DFT results

RPBE//rev-vdW-DF2 gives OH adsorbed on Ru/Si-terminated CsCl-type RuSi(110) (remark: the same calculation in rev-vdW-DF2 missed its lab check) a formation energy ΔE$_{f}$ with respect to gaseous H$_{2}$O and H$_{2}$ of -0.14 eV.